Computed values

formula	space group	functional	result
BaPdZnAl	R3m	DFT-r2SCAN	Al 3p orbital occupancy per atom 2.9; Al 3p-band center vs. EF (occupied states) -2.41 eV
Ba2GaPuS5	Cmc21	r2SCAN+rVV10	Pu 5f orbital occupancy per atom 5.3; barycentre of the filled part of the Pu 5f band referenced to the valence band edge Ev -0.58 eV; S 3p orbital occupancy per atom 4.9; barycentre of the filled part of the S 3p band referenced to the valence band edge Ev -2.81 eV
NbPd₂Au₆	C2/m	DFT-r2SCAN	Nb 4d orbital occupancy per atom 4.2; Nb 4d-band center vs. EF (occupied states) -3.09 eV; Pd 4d orbital occupancy per atom 9.3; Pd 4d-band center vs. EF (occupied states) -2.98 eV; Au 5d orbital occupancy per atom 9.7; Au 5d-band center vs. EF (occupied states) -4.64 eV
Cs₂TlScS₄	Fddd	r2SCAN+rVV10	Cs 5p orbital occupancy per atom 6.0; barycentre of the filled part of the Cs 5p band referenced to the valence band edge Ev -7.40 eV; Tl 6s orbital occupancy per atom 1.1; barycentre of the filled part of the Tl 6s band referenced to the valence band edge Ev -6.29 eV; Tl 6p orbital occupancy per atom 1.6; Sc 3d orbital occupancy per atom 1.7
FrAs₄O₆Br	P6/mmm	r2SCAN+rVV10	Br 4p orbital occupancy per atom 5.6; barycentre of the filled part of the Br 4p band referenced to the valence band edge Ev -1.15 eV
VMnAlB2	Amm2	DFT-r2SCAN	V 3d orbital occupancy per atom 4.0; V 3d-band center vs. EF (occupied states) -2.40 eV; Mn 3d orbital occupancy per atom 5.8; Mn 3d-band center vs. EF (occupied states) -2.79 eV; Al 3p orbital occupancy per atom 2.2; Al 3p-band center vs. EF (occupied states) -4.26 eV
FrYMnSe₃	Cmcm	r2SCAN+rVV10	Y 4d orbital occupancy per atom 1.8; Mn 3d orbital occupancy per atom 5.4; barycentre of the filled part of the Mn 3d band referenced to the valence band edge Ev -2.46 eV; Se 4p orbital occupancy per atom 4.9; barycentre of the filled part of the Se 4p band referenced to the valence band edge Ev -1.93 eV
PtIr₂(NH₃)₁₀Cl₁₀	C2/m	r2SCAN+rVV10	H 1s orbital occupancy per atom 0.5; barycentre of the filled part of the H 1s band referenced to the valence band edge Ev -7.57 eV; Cl 3p orbital occupancy per atom 5.5; barycentre of the filled part of the Cl 3p band referenced to the valence band edge Ev -2.60 eV
C₈H₁₈I₄Si₂	P1̄	r2SCAN+rVV10	Si 3p orbital occupancy per atom 2.3; C 2p orbital occupancy per atom 3.3; H 1s orbital occupancy per atom 0.7; barycentre of the filled part of the H 1s band referenced to the valence band edge Ev -4.30 eV; I 5p orbital occupancy per atom 5.2; barycentre of the filled part of the I 5p band referenced to the valence band edge Ev -1.49 eV
Ba2TmReO6	Fm-3m	DFT-r2SCAN	O 2p orbital occupancy per atom 5.0; O 2p-band center vs. EF (occupied states) -4.40 eV
CaLaBiO	P4/nmm	r2SCAN+rVV10	Bi 6p orbital occupancy per atom 4.4; Bi 6p-band center vs. EF (occupied states) -1.19 eV; O 2p orbital occupancy per atom 4.8; O 2p-band center vs. EF (occupied states) -4.38 eV
NaEuO₂	C2/c	DFT-r2SCAN	Eu 5d orbital occupancy per atom 1.3; Eu 5d-band center vs. EF (occupied states) -2.94 eV; Eu 4f orbital occupancy per atom 6.2; Eu 4f-band center vs. EF (occupied states) -1.22 eV; O 2p orbital occupancy per atom 4.9; O 2p-band center vs. EF (occupied states) -2.44 eV
Ba₃S₄I₂	C2/c	r2SCAN+rVV10	Ba 5p orbital occupancy per atom 6.0; barycentre of the filled part of the Ba 5p band referenced to the valence band edge Ev -12.37 eV; S 3p orbital occupancy per atom 4.8; barycentre of the filled part of the S 3p band referenced to the valence band edge Ev -2.36 eV; I 5p orbital occupancy per atom 5.7; barycentre of the filled part of the I 5p band referenced to the valence band edge Ev -2.09 eV
SrNb10SiO19	P63	DFT-r2SCAN	Nb 4d orbital occupancy per atom 3.1; barycentre of the filled part of the Nb 4d band referenced to the valence band edge Ev -3.75 eV; Si 3p orbital occupancy per atom 0.8; barycentre of the filled part of the Si 3p band referenced to the valence band edge Ev -7.66 eV; O 2p orbital occupancy per atom 4.9; barycentre of the filled part of the O 2p band referenced to the valence band edge Ev -5.33 eV
Li₂PaMoO₆	P1̄	DFT-r2SCAN	O 2p orbital occupancy per atom 4.8; barycentre of the filled part of the O 2p band referenced to the valence band edge Ev -4.42 eV
Pt3Ga2S2	R-3m	DFT-r2SCAN	Pt 5d orbital occupancy per atom 8.8; Pt 5d-band center vs. EF (occupied states) -4.04 eV; Ga 4s orbital occupancy per atom 1.4; Ga 4s-band center vs. EF (occupied states) -6.31 eV; Ga 4p orbital occupancy per atom 1.9; Ga 4p-band center vs. EF (occupied states) -4.49 eV